| Formula | Space group | Functional | Electron effective mass [electron masses] |
|---|---|---|---|
| Sr₂CuAsO | P2₁/m | PBEsol | 0.78 |